DFT results

Task: estimate the N12 result for AgZn5 (Cmmm) (+2.4% biaxial strain in the (001) plane, other dimensions held).
Answer: average DOS within approximately ±0.2 eV of the Fermi level 0.299 states/eV per atom

Q: What does r²SCAN give for Ni$_{5}$Cu (P$\bar{6}$m2) (+0.75% (0001) biaxial strain)?
A: The average DOS within approximately ±0.2 eV of the Fermi level is 1.222 states/eV per atom, the spin polarization near the Fermi level is -75.77 %, the maximum atom-resolved spin moment is 0.774 Bohr magnetons, the orbital contribution to the magnetic moment of the most magnetic element is 0.053 Bohr magnetons, the strain energy is 1.471 meV/atom and the ⟨σ$_{∥}$⟩ (tension positive) is 3.016 GPa.

Task: estimate the OFR2 result for IrRhSi$_{2}$ (P2$_{1}$/m) (+1% (010) biaxial strain) (remark: doubtful: the average over energy may be far from the value at the Fermi level itself, and can even change the other way).
Answer: average DOS within approximately ±0.2 eV of the Fermi level 0.325 states/eV per atom

Task: estimate the PBEsol result for Ta$_{4}$Mo$_{2}$C$_{3}$ (P3m1) (in the unit cell of Ta$_{4}$Cr$_{2}$C$_{3}$) (remark: doubtful: the average over energy may be far from the value at the Fermi level itself, and can even change the other way).
Answer: average DOS within approximately ±0.2 eV of the Fermi level 0.321 states/eV per atom

Q: What does r²SCAN give for Mo$_{7}$Ni (Im$\bar{3}$m) (in the unit cell of Ta$_{7}$Ni)?
A: The average DOS within approximately ±0.2 eV of the Fermi level is 0.873 states/eV per atom and the maximum atom-resolved spin moment is 0.000 Bohr magnetons.

Task: estimate the r²SCAN result for Ta$_{2}$WRu$_{4}$Co (C2/m).
Answer: average DOS within approximately ±0.2 eV of the Fermi level 1.023 states/eV per atom

Q: What does HSE06 give for Al$_{4}$MnPd$_{5}$ (P4/mmm) (remark: not the ground state; doubtful)?
A: The average DOS within approximately ±0.2 eV of the Fermi level is 0.302 states/eV per atom.

Task: estimate the vdW-DF-cx result for Ba3SrAu2O (C2/m).
Answer: average DOS within approximately ±0.2 eV of the Fermi level 0.748 states/eV per atom

Task: estimate the PBEsol result for BaNi$_{3}$ (R$\bar{3}$m) (+1.5% (0001) biaxial strain).
Answer: average DOS within approximately ±0.2 eV of the Fermi level 0.985 states/eV per atom, Fermi velocity averaged over the Fermi surface 2.602 10⁵ m/s, strain energy 6.494 meV/atom and ⟨σ$_{∥}$⟩ (tension positive) 3.651 GPa

Q: What does PBEsol give for Cr2Co5Ni (I4/mmm) (remark: doubtful)?
A: The average DOS within approximately ±0.2 eV of the Fermi level is 0.981 states/eV per atom, the spin polarization near the Fermi level is -64.93 % and the maximum atom-resolved spin moment is 1.552 Bohr magnetons.

Task: estimate the PBEsol+SOC result for Ti$_{2}$Nb$_{3}$Cu$_{5}$ (P4/mmm).
Answer: average DOS within approximately ±0.2 eV of the Fermi level 1.012 states/eV per atom

Task: estimate the MS-B86bl result for Hg2PoTe (P4/mmm) (+3% uniaxial strain along [110]).
Answer: average DOS within approximately ±0.2 eV of the Fermi level 0.581 states/eV per atom, Fermi velocity averaged over the Fermi surface 8.228 10⁵ m/s and longitudinal stress in uniaxial tension (+) or compression (−) 1.892 GPa

Q: What does PBEsol give for YbPt$_{5}$ (Cm) (+2% (001) biaxial strain) (remark: doubtful: the average over energy may be far from the value at the Fermi level itself, and can even change the other way)?
A: The average DOS within approximately ±0.2 eV of the Fermi level is 3.230 states/eV per atom.

Task: estimate the r²SCAN+D3(BJ) result for Ga$_{2}$SSe$_{2}$ (R3m).
Answer: average DOS within approximately ±0.2 eV of the Fermi level 0.158 states/eV per atom

Q: What does rev-vdW-DF2 give for Sc$_{3}$Cu$_{4}$ (I4/mmm)?
A: The average DOS within approximately ±0.2 eV of the Fermi level is 0.700 states/eV per atom, the spin polarization near the Fermi level is 35.16 % and the maximum atom-resolved spin moment is 0.264 Bohr magnetons.

Task: estimate the PBEsol result for Pt$_{4}$NiCu$_{3}$ (P4/mmm) (under uniaxial strain of +3% in the [100] direction).
Answer: average DOS within approximately ±0.2 eV of the Fermi level 0.963 states/eV per atom, spin polarization near the Fermi level -25.75 %, maximum atom-resolved spin moment 0.799 Bohr magnetons, strain energy 5.736 meV/atom and longitudinal stress in uniaxial tension (+) or compression (−) 4.799 GPa

Q: What does r²SCAN give for CePtIn$_{2}$ (Cmcm) (remark: doubtful: the average over energy may be far from the value at the Fermi level itself, and can even change the other way)?
A: The average DOS within approximately ±0.2 eV of the Fermi level is 1.609 states/eV per atom.

Task: estimate the LDA result for AlB2-type plutonium diboride (P6/mmm) (remark: not the ground state).
Answer: average DOS within approximately ±0.2 eV of the Fermi level 1.803 states/eV per atom, Fermi velocity averaged over the Fermi surface 1.483 10⁵ m/s, spin polarization near the Fermi level 64.02 % and maximum atom-resolved spin moment 3.472 Bohr magnetons

Task: estimate the r²SCAN result for LuCoGa5 (P4/mmm) (+0.8% uniaxial strain along [110]).
Answer: average DOS within approximately ±0.2 eV of the Fermi level 0.258 states/eV per atom, strain energy 0.431 meV/atom and longitudinal stress in uniaxial tension (+) or compression (−) 1.081 GPa

Task: estimate the PBEsol result for TaFe$_{4}$Hg (F$\bar{4}$3m) (in the unit cell of TaFe$_{4}$Zn).
Answer: average DOS within approximately ±0.2 eV of the Fermi level 0.759 states/eV per atom, spin polarization near the Fermi level -13.77 %, polycrystalline shear modulus in the Voigt-Reuss-Hill approximation 124.3 GPa, Young's modulus (Voigt–Reuss–Hill average) 325.8 GPa, c$_{11}$ 436.4 GPa and c$_{12}$ 212.6 GPa

Q: What does sX-LDA give for Ti$_{3}$S$_{4}$Te$_{2}$ (P$\bar{3}$m1) (-2.25% (0001) biaxial strain)?
A: The average DOS within approximately ±0.2 eV of the Fermi level is 0.276 states/eV per atom.

Task: estimate the PBEsol result for CuBeSe$_{2}$ (I$\bar{4}$2d) (under uniaxial strain of +1% in the [110] direction).
Answer: average DOS within approximately ±0.2 eV of the Fermi level 0.663 states/eV per atom, strain energy 0.329 meV/atom and longitudinal stress in uniaxial tension (+) or compression (−) 0.709 GPa

Q: What does TM give for Au$_{3}$AgSn$_{3}$ (Cm) (biaxially strained by +1% in the (100) plane, cell otherwise fixed) (remark: doubtful: the cell isn't fully relaxed)?
A: The average DOS within approximately ±0.2 eV of the Fermi level is 0.368 states/eV per atom and the ⟨σ$_{∥}$⟩ (tension positive) is 1.851 GPa.

Q: What does HSE06 give for Ca$_{6}$Y$_{2}$O (Fm$\bar{3}$m) (in the unit cell of Ca$_{6}$Sc$_{2}$O)?
A: The average DOS within approximately ±0.2 eV of the Fermi level is 0.824 states/eV per atom.

Task: estimate the r²SCAN result for MoCo$_{3}$Si$_{4}$ (R3).
Answer: average DOS within approximately ±0.2 eV of the Fermi level 0.692 states/eV per atom

Q: What does PBEsol give for Ti6ZnGa (Pm-3) (+4.5% biaxial strain in the (001) plane, other dimensions held)?
A: The average DOS within approximately ±0.2 eV of the Fermi level is 1.013 states/eV per atom, the strain energy is 49.66 meV/atom and the ⟨σ$_{∥}$⟩ (tension positive) is 11.23 GPa.

Q: What does mBEEF give for Mn2Rh3Sb (P-3m1) (-3% biaxial strain in the (0001) plane)?
A: The average DOS within approximately ±0.2 eV of the Fermi level is 0.329 states/eV per atom, the spin polarization near the Fermi level is 31.02 % and the maximum atom-resolved spin moment is 3.982 Bohr magnetons.

Task: estimate the mBEEF result for L12 TiPd$_{3}$ (Pm$\bar{3}$m) (+2.4% (111) biaxial strain) (remark: doubtful: the average over energy may be far from the value at the Fermi level itself, and can even change the other way).
Answer: average DOS within approximately ±0.2 eV of the Fermi level 0.438 states/eV per atom and Fermi velocity averaged over the Fermi surface 2.417 10⁵ m/s

Task: estimate the PBEsol result for Co$_{5}$Pb (Cmmm).
Answer: average DOS within approximately ±0.2 eV of the Fermi level 1.194 states/eV per atom, spin polarization near the Fermi level -59.16 %, maximum atom-resolved spin moment 1.491 Bohr magnetons, MAE (positive for easy axis) -0.025 meV/atom, magnetocrystalline anisotropy energy per unit volume (positive values favor an easy axis) -0.323 MJ/m³ and orbital contribution to the magnetic moment of the most magnetic element 0.059 Bohr magnetons

Task: estimate the MVS result for FeNiF$_{6}$ (R$\bar{3}$) (in the unit cell of FePdF$_{6}$) (remark: doubtful: the cells may be in different spin or electronic states, so their differences needn't come from the stated change).
Answer: average DOS within approximately ±0.2 eV of the Fermi level 0.198 states/eV per atom and spin polarization near the Fermi level 93.05 %

Task: estimate the PBEsol result for Ni4Cu3Zn (I4/mmm) (remark: doubtful: the average over energy may be far from the value at the Fermi level itself, and can even change the other way).
Answer: average DOS within approximately ±0.2 eV of the Fermi level 1.210 states/eV per atom

Q: What does LDA give for VRh (P4/mmm) (under uniaxial strain of +1% in the [100] direction)?
A: The average DOS within approximately ±0.2 eV of the Fermi level is 1.071 states/eV per atom, the Fermi velocity averaged over the Fermi surface is 4.475 10⁵ m/s, the strain energy is 1.446 meV/atom and the longitudinal stress in uniaxial tension (+) or compression (−) is 3.427 GPa.